r2SCAN meta-GGA gives Y2MgCu2 [P4/mbm] a smallest copper–copper separation d_min of 2.62 Å, a shortest Y–Cu bond length of 2.91 Å and a shortest Mg–Cu bond length of 3.04 Å.
r2SCAN+rVV10 predicts that IrSbS4 [C2/m] has a shortest Ir–S bond length of 2.37 Å and a shortest Sb–S bond length of 2.51 Å.